crystal; symmetry; method; result
monoclinic CdAl₄As₄S; No. 8; HSE06; calculated Eg 2.4 eV
Ba2CuS3; Immm; the RPA on formation and cohesion (on r2SCAN's orbitals); "RPA atomization energy per atom 4.17 eV atom⁻¹; formation energy in the random phase approximation -1.66 eV atom⁻¹"
rhombohedral Bi₆MoO₁₂; No. 148; HSE06; calculated direct band gap 2.98 eV
orthorhombic SiAsS; No. 52; vdW-DF3-opt2; calculated Eg 2.2 eV